First-principles data

We ran r2SCAN on Ru2SbAs3 (Pm, #6) and found that its maximum phonon frequency is 318 cm^-1, its highest LO phonon frequency at Γ is 318 cm^-1, its average phonon frequency is 194 cm^-1, its Θ_D from the first moment of the phonon DOS is 372 K, its largest phonon band gap is 0 cm^-1 and its ZPE is 36.1 meV atom⁻¹.
We ran r2SCAN+SOC on holes in BaGa2O4 (P6322) (remark: The holes are so heavy that they may hop rather than move in bands, which the calculation assumes) and found that its absolute Seebeck coefficient S(T = 600 K) at doping level N = 1e+18 cm⁻³ is 887 uV/K, its absolute Seebeck coefficient S(T = 600 K) at doping level N = 1e+19 cm⁻³ is 689 uV/K, its absolute Seebeck coefficient S(T = 600 K) at doping level N = 1e+20 cm⁻³ is 491 uV/K and its absolute Seebeck coefficient S(T = 600 K) at doping level N = 1e+21 cm⁻³ is 293 uV/K.
We ran r2SCAN+rVV10 on Ba2MgZrSe5 (Cmc2_1, #36) (for T = 300 K) and found that its median MFP of heat-carrying phonons is 15 nm, its median velocity of the phonons responsible for heat conduction is 1.8 km s⁻¹ and its median relaxation time of heat-carrying phonons is 8.8 ps.
When Sn5O6 (P21/c) is calculated with r2SCAN+rVV10, the root-mean-square displacement of Sn along one axis at 0 K is 0.037 angstrom and the root-mean-square displacement of O along one axis at 0 K is 0.060 angstrom.